With PBEsol on HSE06 geometries, we obtain for a pair made of a zinc-on-tin substitution and a nitrogen-on-oxygen substitution in rutile stannic oxide (charge 0, spin 1/2, about C1 symmetry, nucleus: Sn with 5 O at 2.03 to 2.08 Å and 1 N at 2.17 Å, 2.17 Å from the atom with the most spin) (remark: the isotropic part lacks core polarization) an isotropic ¹¹⁹Sn hyperfine coupling a of 233 MHz and an axial ¹¹⁹Sn hyperfine coupling b (A∥ = a + 2b) of 5.29 MHz.